Compound & Space group & Method & Vzz at the La nucleus [×10²¹ V/m²] & Quadrupole asymmetry parameter for lanthanum & Unsigned quadrupole coupling constant (QCC) of La [MHz] & Maximum lanthanum nuclear quadrupole resonance (NQR) frequency [MHz] \\
\hline
LaAl4 & I4/mmm, no. 139 & r²SCAN & 4.17 & 0.00 & 20.8 & 4.45 \\